Computed values

We ran DFT (PBEsol) on Al2Ga2GeSb2Te in C2 (remark: doubtful) and found that its static relative permittivity is 16.4.
When TiFeIrZn in F-43m is calculated with MS-B86bl, the net spin moment is 0.22 μ_B/atom.
When Zn₃Hg₂S₂Te₃ in R3m, No. 160 (+4.5% shear deformation between [1-100] and [11-20]) is calculated with DFT (PBEsol), the elastic strain energy is 3.265 meV per atom and the shear stress τ is 0.925 GPa.
We ran r2SCAN meta-GGA on AgTi4SnC2 in P-6m2 and found that its V/N is 14.5 Å3/atom.